Calculated properties

[DFT-r2SCAN] MgHg₂Se₂Te (Imm2): softest optical mode frequency at q = 0 (negative if unstable) = 20.64 1/cm
[r2SCAN+D3(BJ)] COSe (R3m), constrained to the COS lattice: softest optical mode frequency at q = 0 (negative if unstable) = 107.8 1/cm
[DFT-PBEsol] PbSnSSe (P2/m): softest optical mode frequency at q = 0 (negative if unstable) = -49.84 1/cm
[rVV10] ZrSn₃S₇Se (P3m1), +1.12% shear, axes [112̄0] and [11̄00]: softest optical mode frequency at q = 0 (negative if unstable) = 18.94 1/cm
[SevenNet-l3i5 (machine-learned potential)] Ti2Ag (I4/mmm), -1.5% uniaxial strain along [001]: softest optical mode frequency at q = 0 (negative if unstable) = 108.1 1/cm
[EAM (force field)] WAl5 (R32) (remark: doubtful: it relaxed to a cell whose proportions differ from the given one's by over 8%): softest optical mode frequency at q = 0 (negative if unstable) = 72.77 1/cm
[EAM (force field)] Zr₂CoAl₈ (P4/mmm) (remark: doubtful: it relaxed to a cell whose proportions differ from the given one's by over 8%): softest optical mode frequency at q = 0 (negative if unstable) = 46.10 1/cm
[DFT-r2SCAN] In₄Ga₂P₅As (P3m1): softest optical mode frequency at q = 0 (negative if unstable) = 35.51 1/cm, orientation-averaged phonon thermal conductivity at 300 K = 23.08 W m⁻¹ K⁻¹, lattice thermal conductivity perpendicular to the c axis at 300 K = 25.83 W m⁻¹ K⁻¹, average κ_L at 300 K (isotopically pure) = 23.30 W m⁻¹ K⁻¹